{"compound": "initially clean TiN(100) surface with F added to a coverage of 8.4 × 10¹⁴ cm⁻²", "system": "recoil ejection of F from the surface, 0.71 nm² slab at 0 K, outermost F launched along the outward normal, 1 bond to substrate Ti", "method": "PBEsol on r2SCAN geometries", "remark": "not checked against measurements", "neutral F removal energy at frozen geometry [eV]": 6.04}
{"compound": "a free-standing (001) film of 6 cation layers cut from anatase (I41/amd) TiO2", "system": "2×2 cell, with 3 HCl taken up on each face per 57 Å² cell", "method": "one-shot HSE06 on r2SCAN+rVV10 orbitals and geometries", "remark": "not checked against measurements; sensitive to the arrangement of H; the k-mesh can miss a band edge", "IP (surface with the higher vacuum level) [eV]": 8.47, "lower of the two faces' vacuum levels minus the valence band edge energy [eV]": 8.43}
{"compound": "pre-reaction complex for MoOF4 + SiH3OSiOSiH3 → MoO(SiF(OSiH3)2)F3 in the gas phase", "system": "singlet; second reactant: a molecular model of a twofold Si, which is a silylene; surface modeled: silica", "method": "r2SCAN-D4//ωB97X-D3(BJ)", "remark": "not checked against measurements", "enthalpy relative to the separated reactants at 298 K [kJ/mol]": -47.0}
{"compound": "a-InGaZnO4 (low density, 4.75 g/cc)", "system": "O atom (of those within 4 Å) whose 1s level changes most at an O vacancy (charge +2)", "method": "HSE06 ΔSCF on r2SCAN geometries", "remark": "not checked against measurements; a learned potential made the glass; without the cell's charged background, about 0.2 eV higher per unit of positive charge; some sites aren't minima in HSE06; some sites include a lasting rearrangement of the glass", "mean O 1s binding-energy shift of the 4 sites coordinated by 1 In and 2 Ga, referenced to the mean for O in the defect-free film [eV]": 0.95, "O 1s ⟨ΔE_b⟩ over the 5 sites with bonds to 1 In, 1 Ga and 1 Zn (zero at the mean O binding energy of the film without defects) [eV]": 0.59}
{"compound": "SiClI3* → SiClI2* + I* on the Si-terminated TaSi2(10-12) surface", "method": "rev-vdW-DF2", "length of the breaking Si-I bond in the transition state [Å]": 2.77, "rigid-slab imaginary frequency at the first-order saddle point, given as a positive number [cm-1]": 25, "q_Bader(ads) at the TS [e]": -0.29, "ZPE correction to the forward barrier [eV]": -0.01}
{"compound": "KAu5", "space_group": "P6/mmm", "system": "r2SCAN structure", "method": "LAK", "ρ₀λ product along a (constant mean free path approximation) [×10⁻¹⁶ Ω m²]": 21.1, "(ρ₀λ)_c, constant mean free path [×10⁻¹⁶ Ω m²]": 12.0, "resistivity scaling figure of merit ρλ (constant-λ approximation, from orientation-averaged σ) [×10⁻¹⁶ Ω m²]": 16.8}
{"compound": "Mo(110) (clean surface)", "system": "reaction [C4H9O3P]H* + Hf(NMe2)4 → [C4H9O3P]Hf(NMe2)3* + HNMe2 (Hf(NMe2)4 = tetrakis(dimethylamido)hafnium) at a full inhibitor layer of butylphosphonic acid (bound by BuPO3H2 → PC4H10O3* + ½ H2; 5.9 per nm²), 1.54 nm² supercell, gas pressure 10 Pa", "method": "transition-state theory on r2SCAN+rVV10", "remark": "not checked against measurements; from a constrained structure, not a true saddle; the final products' energy is unknown; with estimated vibrations", "log10(r_net / s⁻¹) per site at 150 °C, competing reactions neglected": -64.8, "log10(r_net / s⁻¹) per site at 250 °C, competing reactions neglected": -53.6, "log10(r_net / s⁻¹) per site at 350 °C, competing reactions neglected": -46.0}
{"compound": "gas-phase abstraction Ru(EtCp)(dmpd) + CH3 → Ru(cyclo[C(CH2CH2)CHCHCHCH])(dmpd) + CH4", "system": "dmpd: 2,4-dimethylpentadienyl", "method": "ωB97M-V//ωB97X-D3(BJ)", "remark": "this method missed its lab check on transition metals' reaction enthalpies", "reaction enthalpy ΔH_r (298 K) [kJ/mol]": 31.4, "ΔG_rxn (100 °C, 1 bar) [kJ/mol]": 36.3, "ΔG_rxn (200 °C, 1 bar) [kJ/mol]": 37.7, "ΔG_rxn (300 °C, 1 bar) [kJ/mol]": 39.1, "ΔG_rxn (400 °C, 1 bar) [kJ/mol]": 40.6}
{"compound": "bcc vanadium", "method": "DFT (PBEsol)", "remark": "not checked against measurements", "square of the Drude plasma energy, (ħω_p)² [eV²]": 71.1}
{"compound": "electron ionization of gaseous FeH2(CO)2 with neutral loss of FeH2(CO) to leave CO⁺ and 2 free electrons", "method": "CCSD(T)//ωB97X-D3(BJ)", "remark": "not checked against measurements; some of this molecule's thresholds have a large triples correction; a ground state's spin is unsure", "thermochemical onset at 0 K [eV]": 15.42}
{"compound": "Cu(111) (clean surface)", "system": "inhibitor layer of trimethylamine (bound by NMe3 → C3H8N* + ½ H2), slab cell with a surface area of 1.48 nm²", "method": "r2SCAN+rVV10", "remark": "this method missed its lab check on layers' densities and losses; this layer may not form", "ΔE per molecule added, θ = 0 → 0.7 nm⁻² [eV]": -0.06, "ΔE per molecule added, θ = 0.7 → 1.3 nm⁻² [eV]": 0.02, "ΔE per molecule added, θ = 1.3 → 2 nm⁻² [eV]": 0.06}
{"compound": "amorphous multicomponent oxide with In, Ga and Zn cations in a mole ratio of 1:1:4", "system": "O atom (bonded to 4 Zn; 3.67 Å from the defect) at an O vacancy (charge +2; the missing O was bonded to 1 In, 1 Ga and 1 Zn; nearest metals Ga at 1.9 Å, In at 2.1 Å, Zn at 2.3 Å, Zn at 3.2 Å and Zn at 3.3 Å)", "method": "LAK on r2SCAN geometries", "remark": "such values missed their lab check; a learned potential made the glass; includes a lasting rearrangement of the glass", "C_Q (e²qQ/h) of ¹⁷O [MHz]": 1.28}
{"compound": "NH2/NH-terminated β-Si3N4(0001) (6.0 NH2 nm⁻², 6.0 NH nm⁻²)", "system": "band of the antisymmetric N-C stretch of CH3 bonded to N (mixed with the skeletal bend at Hf bonded to five N; rock of CH3 bonded to N; 2 modes per cell) at the reacting site after the step N-H* + Hf(NMe2)4 → N-Hf(NMe2)3* + HNMe2, A_cell = 1.5 nm²", "method": "r2SCAN+rVV10", "remark": "the product may have lower forms", "d_avg of the bonds involved in the stretching mode [Å]": 1.447, "bond-projected interatomic force constant in Cartesian coordinates [eV/Å²]": 20.2, "contribution of the assigned motion to the band [%]": 57}
{"compound": "bare Ru(0001)", "system": "surface Ru atom (bonded to 9 Ru, and to 2 C and Ru of the adsorbate; 0.1 Å above the adsorbate-free surface's top heavy atom) beside intact adsorbed (2,4-dimethylpentadienyl)(ethylcyclopentadienyl)ruthenium, coverage 0.99 per nm²", "method": "RPBE ΔSCF on r2SCAN+rVV10 geometries", "remark": "its lab check passed, but had no case like this; partly dissociated, with a bond stretched by over 18%", "Ru 3d5/2 core-level binding energy relative to E_F (calibrated against one experimental peak) [eV]": 279.92, "Ru 3d5/2 relative binding energy (substrate line set to zero) [eV]": -0.07}
{"compound": "tetragonal Hf2Ni2Sn", "space_group": "P4/mbm, tetragonal", "system": "crystal structure from r2SCAN", "method": "LAK + Boltzmann transport with a constant mean free path", "remark": "the same calculation in r2SCAN missed its lab check; so anisotropic that a polycrystal's value can lie far from the mean", "single-band carrier concentration at 295 K from the absolute value of the mean R_H [×10²² cm⁻³]": 1.27, "μ_H/λ at 295 K (mean free path λ in nm) [cm2/V·s]": 2.82}
{"compound": "gas-phase dissociative ionization e⁻ + SiMeI3 → SiMeI2⁺ + I + 2 e⁻", "method": "PBE0-D3(BJ)//ωB97X-D3(BJ)", "remark": "not checked against measurements", "thermochemical onset at 0 K [eV]": 10.03}